[transition-state theory on optB88-vdW//r²SCAN+rVV10] a-SiO2 (4.1 OH/nm²), NH3 adsorbed on a full inhibitor layer of bis(dimethylamino)dimethylsilane (bound by SiMe2(NMe2)2 + H* → SiC4H12N* + C2H7N; 2.1 per nm²), cell footprint 1.45 nm², gas pressure set to 10 Pa (remark: r2SCAN+rVV10 missed its lab check on layers' densities and losses; one patch of a glass that a learned potential made; the slab has a lower form): log10(equilibrium coverage) of the molecularly adsorbed species at 250 °C, as a fraction of sites and with reactions neglected = -8.2
[r²SCAN] amorphous InGaZnO4 (cooled at 270 K/ps), O atom (bonded to 2 Ga and 1 Zn at 1.84 to 1.95 Å), defect-free, quenched sample 3 (remark: such values missed their lab check; a learned potential made the glass): ¹⁷O NMR quadrupolar coupling parameter C_Q = 4.11 MHz, quadrupole asymmetry parameter η = 0.61